First-principles data

formula; space group; functional; result
C40H24N6O8Zn2; #2; r2SCAN+rVV10; "mean Bader atomic volume of nitrogen 14.6 Å^3; mean Bader atomic volume of hydrogen 5.8 Å^3; mean Bader atomic volume of zinc 11.2 Å^3; mean Bader atomic volume of carbon 9.6 Å^3; mean Bader atomic volume of oxygen 16.7 Å^3"
Ba2CrSe4; #62; r2SCAN+rVV10; "mean Bader atomic volume of barium 27.7 Å^3; mean Bader atomic volume of chromium 11.4 Å^3; mean Bader atomic volume of selenium 34.6 Å^3"